{"compound": "reaction Ru(dmbd)(CO)3* + O* → Ru(CH3C(CH)C(CH2)CH3)(CO)3* + OH* on Ru(0001) precovered with 7.5 O per nm²", "system": "1.59 nm² cell, dmbd: 2,3-dimethylbutadiene", "method": "optB88-vdW//rev-vdW-DF2", "remark": "the same calculation in rev-vdW-DF2 missed its lab check on clean surfaces' barriers; the clean surface's cell may differ in width", "E_TS(covered) − E_TS(clean), both relative to the gas phase [eV]": 1.48}
{"compound": "Rh(CH2CHCH2)3* → Rh(CH2CHCH2)2(CH2CHCH)* + H* on Rh(111) already carrying 3.8 × 10¹⁴ NH/cm²", "system": "surface cell area 1.57 nm²", "method": "optB88-vdW//rev-vdW-DF2", "remark": "the same calculation in rev-vdW-DF2 missed its lab check on clean surfaces' barriers; it binds differently on the clean surface", "E_TS(covered) − E_TS(clean), both relative to the gas phase [eV]": 0.51}
{"compound": "dissociation of adsorbed H2 into 2 H adatoms on Mo(110) with CO preadsorbed at 12.5 nm⁻²", "system": "surface cell area 1.12 nm²", "method": "rev-vdW-DF2", "remark": "this method missed its lab check on clean surfaces' barriers; it binds differently on the clean surface", "E_TS(covered) − E_TS(clean), both relative to the gas phase [eV]": 1.08}